First-principles data

Calculations on a platinum-on-aluminum substitution in alpha-Al2O3 (#167) with DD-RSH-CAM (remark: a further charge may be stable) yield a lowest stable charge of -3 e.
Calculations on S migration by the interstitial mechanism in C (Fd-3m) (path: the lowest for long-range travel, charge 0) with GGA-PBEsol yield a migration barrier of 3.65 eV.
With LDA, we obtain for (Mg + Ta)-doped rutile TiO2 (12-f.u. cell, Ti sites substituted with 4 Mg and 8 Ta) (lowest arrangement found, stress-free, space group P42/mnm, the ideal rutile cell's axes a ≤ b, single domain at 0 K and fixed strain) (remark: the same calculation in r2SCAN+rVV10 missed its lab check; undoped rutile TiO2 comes out much too soft) a permittivity between fields of ±1 MV/cm (along c) of 30.2, a polarization induced by 1 MV/cm (along c) of 2.58 μC/cm² and an energy density stored at 1 MV/cm (along c) of 1.29 J/cm³.
Calculations on oxygen interstitial (O_i) in low-density amorphous InGaZnO4, density 5.53 g/cc (at a site where it rests at charge 0 as a peroxide ion, with O bonded to Zn at 1.89 Å, In at 2.10 Å, and O bonded to Ga at 1.88 Å, Zn at 2.13 Å) with HSE (remark: a learned potential made the glass; not checked against measurements, and a related check on crystals missed; a single hole may be bound too weakly; one site in one model; includes a lasting rearrangement of the glass) yield an effective correlation energy U of -0.73 eV.
Calculations on the etch step CH3F(g) → CH3 (on 1 O) + F (on 2 Hf) (CH3F breaking its C-F bond) on clean m-HfO2(001) (1.06 nm^2 surface supercell) with transition-state theory on RPBE//r²SCAN+rVV10 (remark: not checked against measurements; the surface is metastable, as it has a lower form) yield a log10 of the rate of crossing the barrier in s⁻¹ (from the gas at 1 Torr, per free site, 250 °C) of -10.0 and a log10 of the rate of crossing the barrier in s⁻¹ (from the gas at 1 Torr, per free site, 600 °C) of -5.1.
Calculations on Al(CH3)Cl adsorbed on Al/Ni-terminated NiAl(110) with rev-vdW-DF2 yield a shortest bond from adsorbate Al to surface Ni of 2.46 Å, a shortest bond from adsorbate Al to surface Al of 2.84 Å, a shortest bond from adsorbate Cl to surface Al of 2.52 Å, a Al-C bond length within the adsorbate of 1.96 Å, a C-H bond length within the adsorbate of 1.10 Å and a Al-Cl bond length within the adsorbate of 2.27 Å.
With RPBE//rev-vdW-DF2, we obtain for the H-transfer step from adsorbed RuO(OH) to the Ru(0001) surface, RuO(OH)* → RuO2* + H* an activation barrier from the adsorbed reactant of 1.03 eV.
Calculations on the band of the torsion of OH bonded to Si (one mode per cell) at the reacting site before the step O-HfCl3* + H2S → O-HfCl2(SH)* + HCl (earlier: HfCl4 binds at O-H and loses Cl as HCl) on OH-terminated α-cristobalite SiO2(101) with 4.9 single Si-OH groups per nm² (supercell cross-section 1.6 nm²) with rev-vdW-DF2 (remark: not checked against measurements) yield an infrared intensity (per cell, field normal to the surface) of 3.0 km/mol.